Simulation summary

compound  space group  method  result
V$_2$P  Pnma, orthorhombic  GGA-PBE  ΔH$_f$ -0.81 eV atom⁻¹
CaH$_2$  Fm$\bar{3}$m, cubic  HSE  computed band gap 1.06 eV
Ta2BeB  Amm2  GGA-PBE  ΔH$_f$ -0.59 eV atom⁻¹
P$_2$Se$_2$S  Cmc2$_1$, orthorhombic  vdW-DF3-opt2  magnetization M 0.00 μB/atom